DFT results

Formula & Space group & Theory & Hole mass (harmonic mean over directions) [m_e] \\
\hline
ordered Cd₀.₁₂₅Hg₀.₁₂₅Zn₀.₇₅S & P3m1 & r2SCAN & 0.544 \\